DFT results

Task: estimate the PET-OMat-S (machine-learned potential) result for Ta3V2S8 (C2/m) (remark: doubtful: the cell and its end members may not have kept one structure).
Answer: formation energy referenced to the C2/m phases of V5S8 and Ta5S8 1.543 meV/atom